cubic Dy2O3, As substitutional on O (AsO), with the pure elements as reservoirs; DFT-HSE06 (remark: an unsure finite-size correction; the guest's 4f shell is frozen; not checked against measurements); formation energy at the VBM for charge state +7 -3.84 eV